According to optB88-vdW, ReTcO6 (space group P4/mmm) has a lowest optical phonon at the zone centre (negative if imaginary) of -69.80 cm⁻¹.

At the rVV10 level, Ba2SnGeF8 (space group P4mm) shows a hole mass (harmonic mean over directions) of 3.178 m_e.

At the DFT-PBEsol level, Ru3Co2Ga5 (space group R-3m) (+1.5% biaxial strain in the (0001) plane) shows a calculated band gap of 0.00 eV.

According to PBE0@PBE, YAlTaNbO8 (space group P2) (under uniaxial strain of +2% in the [010] direction) has a calculated band gap of 5.99 eV.

At the LDA (VWN) level, rocksalt SnSe (space group Fm-3m) (remark: doubtful: it includes the strain energy of another functional's geometry) shows an energy relative to the Pnma structure of -9.27 meV/atom.

At the SevenNet-0 (machine-learned potential) level, LiTi3O4 (space group Cmmm) (pressurized to 20 GPa) (remark: doubtful: it relaxed to a cell whose proportions differ from the given one's by over 8%) shows a volume of 8.2 Å³ per atom.

According to DFT-PBE, Rb2TaNbO6 (space group Fm-3m) (remark: doubtful) has a hole mass (harmonic mean over directions) of 1.483 m_e.

According to revPBE+D3(BJ), InAlPSb (space group Pmm2) (-2% biaxial strain in the (001) plane) has an energy relative to the unstrained cell of 5.876 meV/atom and a mean in-plane stress, positive in tension of -1.793 GPa.